{"formula": "dissociation of adsorbed N2H4 into 2 adsorbed NH2 on Mo(321) at a Cl precoverage of 7.2 nm⁻²", "case": "1.11 nm² surface supercell", "xc": "harmonic transition-state theory on optB88-vdW//rev-vdW-DF2", "remark": "the same calculation in rev-vdW-DF2 missed its lab check on clean surfaces' barriers; any barrier to entering the layer is left out", "log10 of the probability of reaction per impinging gas molecule at 300 °C, provided the layer does not block it": 0.0}
{"formula": "reaction Cu(P(CH3)3)(Cp)* → Cu(P(CH3)3)* + (Cp)* on Al-terminated θ-CuAl2(001) precovered with 6.0 C2H5 per nm²", "case": "1.83 nm² surface supercell", "xc": "harmonic transition-state theory on r²SCAN+rVV10//rev-vdW-DF2", "remark": "the same calculation in rev-vdW-DF2 missed its lab check on clean surfaces' barriers; the saddle has no imaginary mode on a rigid slab; the surface itself rearranges; the layer rearranges into a higher form than its reference, and a lower one may exist; the search may have missed a lower arrangement of the layer; getting through the layer probably has a higher barrier; may be too fast, as any rise to the separated fragments isn't counted", "log10 of the probability of reaction per impinging gas molecule at 300 °C, provided the layer does not block it": -17.5}
{"formula": "PtF6* scission to PtF5* + F* on Si-terminated PtSi (011) (axis convention b < a < c) precovered by 2.5 H nm⁻²", "case": "1.58 nm² surface supercell", "xc": "harmonic transition-state theory on r²SCAN+rVV10//rev-vdW-DF2", "remark": "the same calculation in rev-vdW-DF2 missed its lab check on clean surfaces' barriers; any barrier to entering the layer is left out; may be too fast, as any rise to the separated fragments isn't counted; further bonds break past the saddle", "log10 of the probability of reaction per impinging gas molecule at 300 °C, provided the layer does not block it": 0.0}
{"formula": "the reaction Rh(MeCp)(chd)* → Rh(chd)* + (MeCp)* on Rh(211) precovered with 1.7 (MeCp) per nm²", "case": "1.78 nm² cell, chd: 1,3-cyclohexadiene", "xc": "harmonic transition-state theory on optB88-vdW//rev-vdW-DF2", "remark": "the same calculation in rev-vdW-DF2 missed its lab check on clean surfaces' barriers; the layer has a lower arrangement that the search missed; the barrier may be far too high, as the top wasn't joined to the reactant; no saddle, as the path falls straight to the products; may be too fast, as any rise to the separated fragments isn't counted", "log10 of the probability of reaction per impinging gas molecule at 300 °C, provided the layer does not block it": 0.0}
{"formula": "reaction Ir(EtCp)(chd)* → Ir(EtCp)* + chd* on Ir(211) precovered with 7.7 NH per nm²", "case": "1.82 nm² cell, chd: 1,3-cyclohexadiene", "xc": "harmonic transition-state theory on r²SCAN+rVV10//rev-vdW-DF2", "remark": "the same calculation in rev-vdW-DF2 missed its lab check on clean surfaces' barriers; the barrier may be too high, as the path starts above the reactants' lowest state; may be too fast, as any rise to the separated fragments isn't counted", "log10 of the probability of reaction per impinging gas molecule at 300 °C, provided the layer does not block it": 0.0}
{"formula": "the reaction NiCp(NO)* → Ni(Cp)* + NO* on Al/Ni-terminated NiAl(110) precovered with 22.4 Ni per nm²", "case": "0.94 nm² cell", "xc": "harmonic transition-state theory on rev-vdW-DF2", "remark": "this method missed its lab check on clean surfaces' barriers; the surface itself rearranges; the layer rearranges into a higher form than its reference, and a lower one may exist; may be too fast, as any rise to the separated fragments isn't counted", "log10 of the reactive uptake coefficient per gas-surface collision at T = 300 °C": 0.0}
{"formula": "the reaction Si3H8* → SiH3SiHSiH3* + H* on Ni/Si-terminated NiSi(111) precovered with 1.3 iPr-amd per nm²", "case": "1.54 nm² cell, iPr-amd: N,N'-diisopropylacetamidinate", "xc": "harmonic transition-state theory on optB88-vdW//rev-vdW-DF2", "remark": "the same calculation in rev-vdW-DF2 missed its lab check on clean surfaces' barriers; a lower path, on which other bonds change too, may exist", "log10 of the probability of reaction per impinging gas molecule at 300 °C, provided the layer does not block it": -3.9}
{"formula": "reaction Si3H8* → SiH3SiH2* + SiH3* on Si-terminated MnP-type RhSi(011) (axes b < a < c) precovered with 10.1 F per nm²", "case": "1.58 nm² surface supercell", "xc": "harmonic transition-state theory on r²SCAN+rVV10//rev-vdW-DF2", "remark": "the same calculation in rev-vdW-DF2 missed its lab check on clean surfaces' barriers; the layer has a lower arrangement that the search missed; the surface itself rearranges; counts from the reactant's rearranged layer; the top may be too high, as its layer is in a higher form than the reactant's; may include a further rebuilding of the surface; only an estimate, as no saddle converged", "log10 of the probability of reaction per impinging gas molecule at 300 °C, provided the layer does not block it": -8.0}
{"formula": "the reaction SiH3N(CH3)2* → SiH2N(CH3)2* + H* on Si-terminated IrSi(011) (axes b < a < c) precovered with 19.1 Ir per nm²", "case": "1.57 nm² cell", "xc": "harmonic transition-state theory on r²SCAN+rVV10//rev-vdW-DF2", "remark": "the same calculation in rev-vdW-DF2 missed its lab check on clean surfaces' barriers; the saddle is mainly another motion than the bond's breaking; may be too fast, as any rise to the separated fragments isn't counted", "log10 of the reactive uptake coefficient per gas-surface collision at T = 300 °C": 0.0}
{"formula": "NbBr5* scission to NbBr4* + Br* on Si-terminated NbSi2 (10-12) precovered by 6.5 Br nm⁻²", "case": "1.53 nm² surface supercell", "xc": "harmonic transition-state theory on r²SCAN+rVV10//rev-vdW-DF2", "remark": "the same calculation in rev-vdW-DF2 missed its lab check on clean surfaces' barriers; the surface itself rearranges; the barrier may be far too high, as the top wasn't joined to the reactant; any barrier to entering the layer is left out; no saddle, as the path falls straight to the products; may be too fast, as any rise to the separated fragments isn't counted", "log10 of the probability of reaction per impinging gas molecule at 300 °C, provided the layer does not block it": -3.7}
{"formula": "the reaction CH3CH2I* → C2H5* + I* on Ru(0001) precovered with 2.9 PF3 per nm²", "case": "1.02 nm² cell", "xc": "harmonic transition-state theory on optB88-vdW//rev-vdW-DF2", "remark": "the same calculation in rev-vdW-DF2 missed its lab check on clean surfaces' barriers; any barrier to entering the layer is left out", "log10 of the probability of reaction per impinging gas molecule at 300 °C, provided the layer does not block it": 0.0}
{"formula": "SiH2I2* → SiHI2* + H* on the Si-terminated Mo3Si(110) surface with 3.7 PF3/nm² preadsorbed", "case": "1.35 nm² surface supercell", "xc": "harmonic transition-state theory on RPBE//rev-vdW-DF2", "remark": "the layer rearranges into a higher form than its reference, and a lower one may exist; the saddle is mainly another motion than the bond's breaking", "log10 of the probability of reaction per impinging gas molecule at 300 °C, provided the layer does not block it": -14.5}
{"formula": "reaction Co(acac)3* → Co(acac)2* + acac* on Si-terminated CoSi2(111) precovered with 4.0 Si per nm²", "case": "1.49 nm² cell, acac: acetylacetonate", "xc": "harmonic transition-state theory on RPBE//rev-vdW-DF2", "remark": "DFT didn't follow the whole path", "log10 of the reactive uptake coefficient per gas-surface collision at T = 300 °C": -12.2}
{"formula": "reaction Ti(N(CH3)2)2Cl2* → Ti(CH3NCH2)(N(CH3)2)Cl2* + H* on Al-terminated Al3Ti(110) precovered with 2.9 N(CH3)2 per nm²", "case": "1.4 nm² surface supercell", "xc": "harmonic transition-state theory on r²SCAN+rVV10//rev-vdW-DF2", "remark": "the same calculation in rev-vdW-DF2 missed its lab check on clean surfaces' barriers; may include the slab's own magnetism; the program warned about an electronic state; the layer rearranges into a higher form than its reference, and a lower one may exist; may be too fast, as any rise to the separated fragments isn't counted", "log10 of the probability of reaction per impinging gas molecule at 300 °C, provided the layer does not block it": -13.2}
{"formula": "the reaction SiH3N(CH3)2* → SiH2N(CH3)2* + H* on Si-terminated C54-TiSi2(111) precovered with 3.7 N(CH3)2 per nm²", "case": "1.36 nm² cell", "xc": "harmonic transition-state theory on r²SCAN+rVV10//rev-vdW-DF2", "remark": "the same calculation in rev-vdW-DF2 missed its lab check on clean surfaces' barriers; the layer rearranges into a higher form than its reference, and a lower one may exist; any barrier to entering the layer is left out; may be too fast, as any rise to the separated fragments isn't counted", "log10 of the probability of reaction per impinging gas molecule at 300 °C, provided the layer does not block it": -7.4}
{"formula": "reaction Al(C2H5)3* → Al(C2H5)2* + C2H5* on Al-terminated γ-TiAl(110) precovered with 7.3 Br per nm²", "case": "1.37 nm² surface supercell", "xc": "harmonic transition-state theory on r²SCAN+rVV10//rev-vdW-DF2", "remark": "the same calculation in rev-vdW-DF2 missed its lab check on clean surfaces' barriers; the layer has a lower arrangement that the search missed; the saddle has no imaginary mode on a rigid slab; the surface itself rearranges; may include a further rebuilding of the surface; any barrier to entering the layer is left out; the saddle is mainly another motion than the bond's breaking; the slab's lower magnetic state isn't used; may be too fast, as any rise to the separated fragments isn't counted", "log10 of the probability of reaction per impinging gas molecule at 300 °C, provided the layer does not block it": -0.1}